First-principles data

Sc2IrCuGa4 [Amm2, #38] / r²SCAN / mean atoms-in-molecules (AIM) charge on Sc 1.58 e / mean atoms-in-molecules (AIM) charge on Ir -1.75 e / mean atoms-in-molecules (AIM) charge on Cu -0.77 e / mean atoms-in-molecules (AIM) charge on Ga -0.16 e
K3ScMo3O12 [Pca21, #29] / r²SCAN / potassium 3p occupation number per atom 6.0 / DOS-weighted average of E − E_VBM over occupied K 3p states -10.70 eV / scandium 3d occupation number per atom 1.1 / DOS-weighted average of E − E_VBM over occupied Sc 3d states -2.44 eV / molybdenum 4d occupation number per atom 3.4 / DOS-weighted average of E − E_VBM over occupied Mo 4d states -3.26 eV
KTl2RuBr8 [P2/m, #10] / r2SCAN+rVV10 / principal EFG component Vzz at the K site 1.28 ×10²¹ V/m² / η of the EFG at K 0.88 / magnitude of the K quadrupole coupling constant 1.86 MHz / highest-frequency K NQR line 1.05 MHz / principal EFG component Vzz at the Tl site 8.29 ×10²¹ V/m² / η of the EFG at Tl 0.36
YbCuAl2 [R-3m, #166] / r²SCAN / imaginary part of the interband dielectric function at 3 eV 12 / imaginary part of the interband dielectric function at 5 eV 6.4
CsCl-type LuCd [Pm-3m] / r²SCAN / 11 component of the elastic stiffness tensor in Voigt notation 90.3 GPa / 12 component of the elastic stiffness tensor in Voigt notation 57.8 GPa / 44 component of the elastic stiffness tensor in Voigt notation 55.2 GPa
C12H6N4 [P21/c, #14] / r2SCAN+rVV10 shifted to the HSE06 gap / n∞ 1.88 / electronic contribution to the dielectric constant 3.54 / n at 589 nm 1.96 / static electronic birefringence 0.646 / birefringence at a wavelength of 589 nm 0.735 / Abbe's number 16
Sc2Ru3Si4 [C2/c, #15] / r²SCAN / interband ε2 averaged over 800–2500 nm 17
BaNiAl9 [P63/mmc] / r²SCAN / unscreened Drude ħω_p 4.42 eV / minimum principal-axis bare plasma energy ħω_p,min 4.31 eV / position of the lowest plasmon resonance 13.25 eV / LSPR quality factor −ε′/ε″ (λ = 633 nm) 0.25 / absorptance averaged over the solar spectrum in the opaque limit 30 % / VLT (10 nm film) 11 %
Y3RuPt2 [Cmmm] / r²SCAN / yttrium 4d occupation number per atom 2.0 / band center ε_4d − EF of occupied Y states -2.78 eV / ruthenium 4d occupation number per atom 7.5 / band center ε_4d − EF of occupied Ru states -1.82 eV / platinum 5d occupation number per atom 9.0 / band center ε_5d − EF of occupied Pt states -3.60 eV
KTlHgSe2 [Pccm, #49] / r2SCAN+rVV10 / principal EFG component Vzz at the Se site 32.2 ×10²¹ V/m² / η of the EFG at Se 0.04
Mg6Ga5Bi [Cmmm, #65] / r²SCAN / ρλ product along the least favorable axis 11.3 ×10⁻¹⁶ Ω m²
ScMgZn11 [C2/m] / r²SCAN / magnitude of the Mg quadrupole coupling constant 3.77 MHz / highest-frequency Mg NQR line 1.06 MHz
YInS2 [R3m, #160] / r2SCAN+rVV10 / me* 0.59 m₀
TlCuZrS3 [Cmcm, #63] / r²SCAN / a-axis hole effective mass 0.34 m₀ / hole effective mass along [001] 0.90 m₀
Sc11Ni4Zn9 [Cmmm, #65] / r²SCAN / mean atomic volume 17 Å3/atom
V4MoRu [P4/mmm, #123] / r²SCAN / vanadium 3d occupation number per atom 3.9 / band center ε_3d − EF of occupied V states -1.79 eV / molybdenum 4d occupation number per atom 5.4 / band center ε_4d − EF of occupied Mo states -2.28 eV / ruthenium 4d occupation number per atom 7.3 / band center ε_4d − EF of occupied Ru states -3.30 eV
Hf4MoPd [P4/mmm, #123] / r²SCAN / mean atomic volume 19 Å3/atom
Cs2BaCdBi2 [Pmc21, #26] / r2SCAN+rVV10 / E_above_hull 0.0 meV per atom / atomization energy per atom 2.41 eV/atom / ρ 6.33 g/cm³ / ΔHf (incl. SOC) -0.705 eV/atom
Ti6FeIr [I4/mmm] / r²SCAN / total magnetic moment per atom 0.0 μB per atom
BaSr2Y2Cu2PtO10 [Cm, #8] / r²SCAN / 300 K effective density of valence-band states NV 2.4e+20 per cm³ / separation of the two highest valence bands in the VBM spin channel 0.24 eV / magnitude of the VBM offset between spin channels 0.04 eV
Zr2VRh [P4/mmm, #123] / r²SCAN / shortest Zr–Rh bond length 2.85 Å / shortest Zr–V bond length 2.90 Å
HfNi5Ge [P4/mmm, #123] / r²SCAN / mean atoms-in-molecules (AIM) charge on Hf 1.60 e / mean atoms-in-molecules (AIM) charge on Ni -0.33 e / mean atoms-in-molecules (AIM) charge on Ge 0.06 e
YbFeB4 [Pbam, #55] / r²SCAN / orbital-resolved DOS at EF for Yb 5d (eV⁻¹ per Yb atom) 0.098 / orbital-resolved DOS at EF for Yb 4f (eV⁻¹ per Yb atom) 1.11 / orbital-resolved DOS at EF for Fe 3d (eV⁻¹ per Fe atom) 0.48 / orbital-resolved DOS at EF for B 2p (eV⁻¹ per B atom) 0.069
BiPt2O4 [I41/a, #88] / r²SCAN / theoretical Eg (with SOC) 0.00 eV